Simulation summary

Formula  Space group  Case  Method  Remark  Result  measured
vanadium cobalt nickel silicide (VCoNi3Si7)  Amm2  Ga at the Si position (site 3 of 5), 1/14 substitution  PBEsol  -  energy of substitution 0.27 eV  -
Sn2HfS3Se3  -  Pb at the Sn position (next to 4 S and 2 Se) in a sheet, 25% Pb substitution  HISS  -  electron affinity 5.81 eV  -
HP3-silicon(IV) sulfide  -  -  HSE06  -  B0 28 GPa  -
Ba2ZnBi2 intermetallic  Cmc2_1  (100)-oriented surface, thickness t = 9.7 Å  LDA  doubtful: it includes the strain energy of another functional's geometry  γ_surf 0.66 J/m²  -
strontium palladium platinum oxide (SrPdPt2O6)  Cmmm  neutral O vacancy (4-fold site), simulation box of 30 atoms  PBEsol  -  density of states within about 0.4 eV of the Fermi energy 0.199 states/eV per atom  -
zirconium nickel silicide (ZrNi2Si2)  I4/mmm  vanadium at the Si position, 1/10 substitution  OFR2  -  density of states within about 0.4 eV of the Fermi energy 0.648 states/eV per atom  -
CdHgS2  Pna21  (100) surface, 7.2 Å film  sX-LDA  -  electron affinity 4.59 eV  -
MnCo2Sn intermetallic  P4/mmm  -  HSE06  -  density of states within about 0.4 eV of the Fermi energy 0.394 states/eV per atom; spin polarisation of the electronic states near the Fermi level -31.04 %; maximum spin magnetic moment on a single atom 3.861 μB  MnCo2Sn (L2_1, Fm-3m): ordered moment 4 μB (for Mn)
Pt2Se3Te  C2/m  isolated sheet, thickness of 3 layers  LDA  -  electron work function 4.87 eV  -
TiCsTeSe  Cc  -  LDA  -  net spin moment 0.25 Bohr magnetons per atom  -
indium telluride (In2Te)  Cmcm  (100)-oriented surface, thickness t = 4.3 Å  PBEsol  doubtful  electron work function 4.42 eV  -
barium copper germanide (BaCuGe3)  I4mm  -  HSE12s+SOC  -  density of states within about 0.2 eV of the Fermi energy 0.181 states/eV per atom  -
Ta4Mo3 intermetallic  R-3m  neutral Mo antisite on the Ta site (site 1 of 2), simulation box of 28 atoms  r2SCAN  -  largest atomic shift in the host crystal 0.038 Å  -
Ta5Nb2Ni6 intermetallic  R-3m  (10-11)-oriented surface, thickness t = 4.2 Å  HISS  -  calculated energy gap 0.00 eV  -
ZnSeF  C2  -  HSE06  -  E_form -1.45 eV/atom  -
potassium vanadium sulfide (KV5S8)  C2/m  neutral vanadium vacancy (site 1 of 3), simulation box of 28 atoms  r2SCAN  -  density of states within about 0.4 eV of the Fermi energy 0.335 states/eV per atom; spin polarisation of the electronic states near the Fermi level 95.91 %; net spin magnetization integrated over the cell 15 μB; maximum spin magnetic moment on a single atom 1.775 μB  -
TaNb2  -  (001) film, about 10 Å thick, with V for the outermost Nb  HSE06  -  density of states within about 0.2 eV of the Fermi energy 0.768 states/eV per atom  -
Zr2Ti3Ir intermetallic  R-3m  Hf at the Zr position, 1/8 substitution  SG4  -  energy of substitution 0.06 eV  -
TiSn2Pt2Se10  C2/m  sheet, 2 layers  HISS  -  calculated energy gap 1.01 eV  -
RbNa2TaSe4  I-42m  (100) surface, 3.8 Å film  r2SCAN  -  electron affinity 3.16 eV  -
zirconium rhodium phosphide (ZrRhP)  Pnma  Fe at the Rh position, 1/8 substitution  r2SCAN  -  energy of substitution 1.50 eV  -
hafnium titanium carbide (HfTi4C5)  I4/m  neutral Hf vacancy, simulation box of 40 atoms  r2SCAN  -  density of states within about 0.4 eV of the Fermi energy 0.213 states/eV per atom  -
HgCd4S2Se3  Cm  -  r2SCAN  -  effective mass of electrons 0.09 m_e  -
Al2PAs (11-20) surface  R-3m  thickness t = 3.6 Å  SCAN+rVV10  -  VBM depth below vacuum 4.81 eV  -